First-principles data

single HCl molecule on freestanding graphene with a pore formed by removing one six-carbon ring and substituting N for the 6 edge atoms, in its physisorption well; r2SCAN+rVV10; d(COM–sheet mid-plane): 2.30 angstrom; COM-to-defect-center distance projected onto the sheet plane: 0.45 angstrom; angle between the line from the molecule's Cl to its H and the normal that points away from the sheet: 164 degrees; charge carried by the molecule according to Bader partitioning: -0.02 e; shortest interatomic distance between the molecule's hydrogen and the sheet's nitrogen: 2.31 angstrom; shortest interatomic distance between the molecule's chlorine and the sheet's nitrogen: 3.34 angstrom